First-principles data

According to DFT (PBEsol), Hf substituting for Nb in Ta3Nb2C5 in R-3m (25% Hf) has a mean density of states in a window of roughly ±0.4 eV centred on E_F of 0.307 states/eV per atom. According to DFT (PBEsol), a neutral Ta-site vacancy (V_{Ta}) in zirconium tantalum carbide ZrTa₃C₄ in Pm3̄m (32-atom cell) has a mean density of states in a window of roughly ±0.4 eV centred on E_F of 0.260 states/eV per atom. According to r2SCAN meta-GGA, rubidium replacing potassium in KMnP in P4/nmm (doped with 25% rubidium and biaxially strained by -1.5% in the (001) plane) (remark: not the ground state) has a mean density of states in a window of roughly ±0.4 eV centred on E_F of 0.595 states/eV per atom, an electron spin polarization in an energy window around E_F of -19.80 %, a net spin magnetisation per cell of 8.861 μB and a highest spin moment of any atom of 2.241 μB. According to r2SCAN meta-GGA, fluorite-type LaH2 in Fm-3m has a mean density of states in a window of roughly ±0.4 eV centred on E_F of 0.299 states/eV per atom. At the DFT (PBEsol) level, the lanthanum cobalt germanide LaCo₂Ge₂ in I4/mmm shows a mean density of states in a window of roughly ±0.4 eV centred on E_F of 0.837 states/eV per atom. According to DFT-LDA, the Ni-Cu-Al compound NiCuAl in P3m1 has a mean density of states in a window of roughly ±0.4 eV centred on E_F of 0.552 states/eV per atom. At the r²SCAN+SOC level, Ga on the Si site (Ga_{Si}) (next to 3 Co, 1 Ni and 1 Si) in hafnium cobalt nickel silicide HfCoNiSi₂ in C2/m (1 in 12) shows a mean density of states in a window of roughly ±0.4 eV centred on E_F of 0.592 states/eV per atom. At the r2SCAN meta-GGA level, InAlB₂P₄ in R3m (remark: doubtful: the average over energy may be far from the value at the Fermi level itself, and can even change the other way) shows a mean density of states in a window of roughly ±0.4 eV centred on E_F of 0.052 states/eV per atom. According to SCAN, WC-type niobium mononitride in P6̄m2 has a mean density of states in a window of roughly ±0.4 eV centred on E_F of 0.099 states/eV per atom. At the r2SCAN meta-GGA level, Ti on the Ta site (Ti_{Ta}) in Ta-Mo-Co compound TaMoCo₆ in P4/mmm (1 in 4) shows a mean density of states in a window of roughly ±0.4 eV centred on E_F of 0.795 states/eV per atom. At the WC level, Au on the Pd site (Au_{Pd}) in Ag-Pd-Cu-Sn compound Ag₄PdCuSn₂ in Pm (1 in 4) shows a mean density of states in a window of roughly ±0.4 eV centred on E_F of 0.292 states/eV per atom. At the DFT-LDA level, Pb2HfRuO6 in P4/mmm shows a mean density of states in a window of roughly ±0.4 eV centred on E_F of 0.448 states/eV per atom, an electron spin polarization in an energy window around E_F of -1.96 % and a highest spin moment of any atom of 0.202 μB. At the DFT (PBE) level, Cd substituting for Cu in Cu2NiTi3S8 in R-3m (1 in 4) shows a mean density of states in a window of roughly ±0.4 eV centred on E_F of 0.431 states/eV per atom, an electron spin polarization in an energy window around E_F of 6.73 %, a net spin magnetisation per cell of 3.264 μB and a highest spin moment of any atom of 0.897 μB. At the DFT-LDA level, a neutral Ta-on-Al antisite defect (Ta_{Al}) (next to 4 Al, 4 Ta and 4 Ti) in Ti-Ta-Al compound TiTaAl₂ in C2/m (36-atom cell) shows a mean density of states in a window of roughly ±0.4 eV centred on E_F of 0.614 states/eV per atom. According to DFT (PBE), IrO2 in P42/mnm has a mean density of states in a window of roughly ±0.4 eV centred on E_F of 0.483 states/eV per atom. According to DFT (PBEsol), a neutral Fe-on-Al antisite in CrFe2Al in Fm-3m (32-atom cell) (remark: doubtful) has a mean density of states in a window of roughly ±0.4 eV centred on E_F of 1.009 states/eV per atom, an electron spin polarization in an energy window around E_F of 9.27 %, a net spin magnetisation per cell of 6.208 μB and a highest spin moment of any atom of 2.438 μB.